At the LAK on r²SCAN geometries level, a Ga atom (bonded to 4 O; 2.60 Å from the defect) at interstitial H (charge -1; as a hydroxyl; nearest metals Zn at 2.4 Å, Ga at 2.4 Å, Ga at 2.4 Å, Zn at 2.5 Å and Ga at 2.6 Å) in gallium zinc oxide (amorphous, 2 Ga per 1 Zn) (remark: such values missed their lab check; a learned potential made the glass; metals trap two of the electrons; includes a lasting rearrangement of the glass) shows a ⁷¹Ga quadrupolar coupling constant C_Q of -18.9 MHz. According to DFT (r2SCAN), a Ga atom (bonded to 6 O; to 5 O without the defect; 3.58 Å from the defect) at interstitial H (charge -1; as a hydroxyl; nearest metals Ga at 2.3 Å, Ga at 2.5 Å, Ga at 2.6 Å, Ga at 2.7 Å and Ga at 2.7 Å) in indium gallium oxide (amorphous, 1 In per 5 Ga) (remark: such values missed their lab check; a learned potential made the glass; metals trap two of the electrons, and in HSE06 such forms are almost never as stable as charge +1; includes a lasting rearrangement of the glass) has a ⁷¹Ga quadrupolar coupling constant C_Q of -10.0 MHz and an asymmetry parameter η of the electric field gradient tensor of 0.29. At the LAK on r²SCAN geometries level, a Ga atom (bonded to 5 O; to 4 O without the defect; 3.88 Å from the defect) at an O vacancy holding two H (charge 0; as two H on metals; the missing O was bonded to 3 Ga; nearest metals Ga at 2.1 Å, Ga at 2.3 Å, Ga at 2.9 Å, Zn at 3.0 Å and Ga at 3.2 Å) in amorphous 1:4:1 indium-gallium-zinc oxide (remark: such values missed their lab check; a learned potential made the glass; includes a lasting rearrangement of the glass) shows a ⁷¹Ga quadrupolar coupling constant C_Q of -17.4 MHz. At the r²SCAN with semicore states level, a Ga atom (bonded to 5 O at 1.89 to 2.00 Å) in gallium zinc oxide (amorphous, 5 Ga per 1 Zn) (defect-free, quenched sample 6) (remark: such values missed their lab check; a learned potential made the glass) shows a ⁷¹Ga quadrupolar coupling constant C_Q of 13.4 MHz. According to LAK on r²SCAN geometries, a Ga atom (bonded to 5 O at 1.84 to 2.19 Å) in amorphous In-Ga-Zn oxide (In:Ga:Zn = 3:2:1) (defect-free, quenched sample 7) (remark: such values missed their lab check; a learned potential made the glass; the sign means little, as η is near 1) has a ⁷¹Ga quadrupolar coupling constant C_Q of -17.6 MHz. According to DFT (r2SCAN), a Ga atom (bonded to 4 O and 1 H; to 5 O without the defect; 1.87 Å from the defect) at an O vacancy holding one H (charge +1; as H on metal; the missing O was bonded to 1 In and 3 Ga; nearest metals Ga at 1.9 Å, Ga at 1.9 Å, Ga at 2.2 Å, In at 2.3 Å and Ga at 3.4 Å) in amorphous In-Ga oxide (In:Ga = 1:2) (remark: such values missed their lab check; a learned potential made the glass) has a ⁷¹Ga quadrupolar coupling constant C_Q of -16.8 MHz and an asymmetry parameter η of the electric field gradient tensor of 0.47. At the HSE06 on r²SCAN geometries level, a Ga atom (bonded to 4 O; 3.11 Å from the defect) at interstitial H (charge -1; as H on metal; nearest metals In at 1.7 Å, In at 3.0 Å, Ga at 3.1 Å, Ga at 3.3 Å and Ga at 3.6 Å) in amorphous 2:3:1 indium-gallium-zinc oxide (remark: such values missed their lab check; a learned potential made the glass; usually not the lowest form at this charge) shows a ⁷¹Ga quadrupolar coupling constant C_Q of 14.8 MHz. According to r²SCAN with semicore states, a Ga atom (bonded to 4 O at 1.79 to 1.86 Å) in gallium zinc oxide (amorphous, 1 Ga per 1 Zn) (defect-free, quenched sample 6) (remark: such values missed their lab check; a learned potential made the glass) has a ⁷¹Ga quadrupolar coupling constant C_Q of -12.6 MHz. At the r²SCAN with semicore states level, a Ga atom (bonded to 6 O at 1.95 to 2.13 Å) in amorphous Ga$_{2}$O$_{3}$ (a-Ga$_{2}$O$_{3}$) (defect-free, quenched sample 8) (remark: such values missed their lab check; a learned potential made the glass) shows a ⁷¹Ga quadrupolar coupling constant C_Q of 16.5 MHz. According to LAK on r²SCAN geometries, a Ga atom (bonded to 5 O at 1.90 to 1.99 Å) in amorphous In-Ga oxide (In:Ga = 1:1) (defect-free, quenched sample 7) (remark: such values missed their lab check; a learned potential made the glass) has a ⁷¹Ga quadrupolar coupling constant C_Q of 19.9 MHz. At the LAK on r²SCAN geometries level, a Ga atom (bonded to 4 O at 1.84 to 1.87 Å) (the higher in coupling of 2 such) in amorphous 1:2:1 indium-gallium-zinc oxide (defect-free, quenched sample 7) (remark: such values missed their lab check; a learned potential made the glass) shows a ⁷¹Ga quadrupolar coupling constant C_Q of 11.2 MHz. According to LAK on r²SCAN geometries, a Ga atom (bonded to 4 O; 3.57 Å from the defect) (the lower in coupling of 2 such) at an O vacancy (charge 0; the missing O was bonded to 2 In and 1 Zn; nearest metals In at 1.7 Å, In at 1.9 Å, Zn at 2.0 Å, Zn at 2.9 Å and Ga at 3.6 Å) in amorphous 2:1:2 indium-gallium-zinc oxide (remark: such values missed their lab check; a learned potential made the glass) has a ⁷¹Ga quadrupolar coupling constant C_Q of -16.4 MHz. At the DFT (r2SCAN) level, a Ga atom (bonded to 4 O; 3.78 Å from the defect) at an O vacancy holding one H (charge +1; as H on metal; the missing O was bonded to 1 Ga and 3 Zn; nearest metals Ga at 1.8 Å, Zn at 2.3 Å, Zn at 2.4 Å, Zn at 2.5 Å and Zn at 3.6 Å) in gallium zinc oxide (amorphous, 1 Ga per 2 Zn) (remark: such values missed their lab check; a learned potential made the glass) shows a ⁷¹Ga quadrupolar coupling constant C_Q of -16.9 MHz and an asymmetry parameter η of the electric field gradient tensor of 0.68. At the DFT (r2SCAN) level, a Ga atom (bonded to 5 O; to 6 O without the defect; 2.17 Å from the defect) at an O vacancy holding one H (charge +1; as H on metal; the missing O was bonded to 3 In and 1 Ga; nearest metals In at 2.1 Å, Ga at 2.2 Å, In at 2.2 Å, In at 2.5 Å and In at 3.4 Å) in indium gallium oxide (amorphous, 3 In per 1 Ga) (remark: such values missed their lab check; a learned potential made the glass) shows a ⁷¹Ga quadrupolar coupling constant C_Q of -16.2 MHz and an asymmetry parameter η of the electric field gradient tensor of 0.86. According to HSE06 on r²SCAN geometries, a Ga atom (bonded to 5 O; 2.96 Å from the defect) at an O vacancy holding two H (charge 0; as two H on metals; the missing O was bonded to 2 Ga and 1 Zn; nearest metals Ga at 1.6 Å, Ga at 2.1 Å, Zn at 2.1 Å, Ga at 3.2 Å and In at 3.5 Å) in amorphous 10:1:1 indium-gallium-zinc oxide (remark: such values missed their lab check; a learned potential made the glass; includes a lasting rearrangement of the glass) has a ⁷¹Ga quadrupolar coupling constant C_Q of 25.8 MHz. At the HSE06 on r²SCAN geometries level, a Ga atom (bonded to 5 O; 3.64 Å from the defect) at interstitial H (charge -1; as H on metal; nearest metals Zn at 1.8 Å, Zn at 1.8 Å, Zn at 2.6 Å, Zn at 2.8 Å and Zn at 2.8 Å) in gallium zinc oxide (amorphous, 1 Ga per 5 Zn) (remark: such values missed their lab check; a learned potential made the glass; usually not the lowest form at this charge) shows a ⁷¹Ga quadrupolar coupling constant C_Q of 10.2 MHz. At the LAK on r²SCAN geometries level, a Ga atom (bonded to 4 O; 3.29 Å from the defect) at an O vacancy holding one H (charge +1; as H on metal; the missing O was bonded to 2 In and 2 Zn; nearest metals Zn at 2.0 Å, In at 2.1 Å, In at 2.1 Å, Ga at 3.7 Å and Ga at 3.7 Å) in amorphous In-Ga-Zn oxide (In:Ga:Zn = 5:1:6) (remark: such values missed their lab check; a learned potential made the glass; includes a lasting rearrangement of the glass) shows a ⁷¹Ga quadrupolar coupling constant C_Q of -12.4 MHz. At the r²SCAN with semicore states level, a Ga atom (bonded to 5 O at 1.83 to 2.29 Å) in indium gallium oxide (amorphous, 2 In per 1 Ga) (defect-free, quenched sample 3) (remark: such values missed their lab check; a learned potential made the glass) shows a ⁷¹Ga quadrupolar coupling constant C_Q of 28.9 MHz. At the HSE06 on r²SCAN geometries level, a Ga atom (bonded to 4 O; 3.59 Å from the defect) at interstitial H (charge -1; as a hydroxyl; nearest metals Ga at 2.3 Å, Zn at 2.5 Å, Zn at 3.0 Å, In at 3.2 Å and Zn at 3.4 Å) in amorphous In-Ga-Zn oxide (In:Ga:Zn = 1:3:2) (remark: such values missed their lab check; a learned potential made the glass; metals trap two of the electrons, and in HSE06 such forms are almost never as stable as charge +1) shows a ⁷¹Ga quadrupolar coupling constant C_Q of -17.9 MHz. According to DFT (r2SCAN), a Ga atom (bonded to 4 O; 2.71 Å from the defect) at an O vacancy with one H 3.7 Å away (charge -1; as H on metal; the missing O was bonded to 1 In, 1 Ga and 2 Zn; the metals nearest to the vacant site are Zn at 1.6 Å, In at 2.0 Å, In at 2.2 Å, Zn at 2.3 Å and Ga at 3.0 Å) in amorphous 4:2:3 indium-gallium-zinc oxide (remark: such values missed their lab check; a learned potential made the glass; it may ionize in a larger cell; metals trap two of the electrons, and in HSE06 such forms are almost never as stable as charge +1) has a ⁷¹Ga quadrupolar coupling constant C_Q of 20.3 MHz and an asymmetry parameter η of the electric field gradient tensor of 0.82.